When the (100) facet of sodium oxide (NaO₃) (No. 44) (9.3 Å thick) is calculated with GGA-PBEsol (remark: doubtful: the cells may differ in a second way, such as a distortion that only some of them made, so their differences needn't come from the stated change), the workfunction is 5.19 eV. When the (110) surface of Y5Te (P4/mmm) (8.0 Å film) is calculated with N12, the workfunction is 2.80 eV. When the (101) facet of Pd₃CuGa₂ intermetallic (No. 123) (11.7 Å thick) is calculated with v2-sregTM, the workfunction is 4.46 eV. When the (100) facet of AgCu₅ intermetallic (No. 65) (10.9 Å thick) is calculated with HISS, the workfunction is 4.36 eV. When the (100) surface of TaPd2 (Immm) (4.3 Å film) is calculated with r²SCAN, the workfunction is 4.54 eV. We ran SCAN on substitutional Bi on the Se site in a sheet of gallium selenide (GaSe) (1/18 substitution) (remark: doubtful) and found that its workfunction is 5.66 eV. We ran TM on the (10-10) facet of HfZrSn intermetallic (No. 189) (13.3 Å thick) and found that its workfunction is 3.92 eV. When the (100) facet of LaAg₃Al intermetallic (No. 107) (8.6 Å thick) is calculated with HSEsol, the workfunction is 3.57 eV. Experimentally, PbTe (cubic, Fm-3m) has a work function of 5 eV (298 K). When the (11-20) facet of lead telluride (PbTe) (No. 194) (6.7 Å thick) is calculated with r²SCAN, the workfunction is 4.46 eV. We ran DFT-LDA on a 2D form of PdSeS (No. 156) (5 monolayers) (remark: doubtful) and found that its workfunction is 4.91 eV. We ran r2SCAN+rVV10 on the (001) facet of CoGa₂Al₆ intermetallic (No. 71) (12.4 Å thick) (remark: doubtful: the k-mesh, or the interpolation on it, may be too coarse) and found that its workfunction is 4.60 eV. When a film, in (110) orientation, of ordered W₀.₅Mo₀.₅Pt₂ (film thickness ~8 Å) is calculated with HSE12s, the workfunction is 4.96 eV. When the (001) facet of strontium zinc antimonide (SrZnSb₂) (No. 62) (11.0 Å thick) is calculated with GGA-PBEsol, the workfunction is 3.98 eV. We ran GGA-PBEsol on the (0001) facet of Zn₂Al₃ intermetallic (No. 164) (11.5 Å thick) and found that its workfunction is 4.01 eV. When the (11-20) facet of indium aluminum nitride (In₂AlN₃) (No. 164) (4.7 Å thick) is calculated with GGA-PBEsol, the workfunction is 4.56 eV. We ran DFT-LDA on L12 Cu₃Ag (111) (No. 221) (6.4 Å thick) and found that its workfunction is 5.12 eV. We ran GGA-PBEsol on the (100) facet of hafnium ruthenium silicide (HfRu₂Si₂) (No. 139) (6.1 Å thick) and found that its workfunction is 4.70 eV. We ran r²SCAN on the (10-10) facet of Sr₂Ag₃In₆ intermetallic (No. 189) (21.9 Å thick) and found that its workfunction is 3.42 eV. We ran r2SCAN+SOC on the (10-11) facet of CaZn₂Bi₂ intermetallic (No. 164) (7.0 Å thick) and found that its workfunction is 3.93 eV. We ran DFT-LDA on the (11-20) facet of scandium chromium arsenide (ScCrAs₂) (No. 166) (7.5 Å thick) and found that its workfunction is 4.48 eV. When the (110) facet of Fe₄Rh₅Zn intermetallic (No. 123) (8.4 Å thick) is calculated with HSE, the workfunction is 4.61 eV. We ran r²SCAN on the (010) facet of Ag₃Zn₃Al₂ intermetallic (No. 12) (11.4 Å thick) and found that its workfunction is 4.52 eV. When the (100) surface of IrPd2Zn5 (I4/mmm) (3.9 Å film) is calculated with r2SCAN+D3(BJ), the workfunction is 4.27 eV. When the (11-20) facet of BaAgZn₂ intermetallic (No. 166) (9.0 Å thick) is calculated with GGA-PBEsol, the workfunction is 3.06 eV. We ran HSE on the (100) facet of CaAg₂Zn₂ intermetallic (No. 139) (4.2 Å thick) and found that its workfunction is 3.67 eV. When the (110) surface of SrMg2Y (P4/mmm) (8.4 Å film) is calculated with r2SCAN+SOC, the workfunction is 3.14 eV. We ran GGA-PBEsol on ordered InP₀.₅As₀.₅ (11-20) (No. 187) (3.9 Å thick) and found that its workfunction is 5.41 eV. We ran HSE on the (110) surface of VNi (P4/mmm) (5.3 Å film) and found that its workfunction is 4.27 eV. When the (010) facet of calcium zinc germanide (Ca₃Zn₂Ge₄) (No. 12) (4.2 Å thick) is calculated with r2SCAN+D3(BJ), the workfunction is 3.22 eV. When the (11-20) surface of CoNi3 (P-6m2) (4.9 Å film) is calculated with HSEsol (remark: doubtful: the cells may be in different spin or electronic states, so their differences needn't come from the stated change), the workfunction is 4.36 eV. When SnPb₂S₂Te (11-20) (No. 164) (6.4 Å thick) is calculated with SG4, the workfunction is 3.86 eV. We ran r2SCAN+D3(BJ) on the (100) facet of Mg₆AuGa intermetallic (No. 139) (9.8 Å thick) and found that its workfunction is 3.82 eV.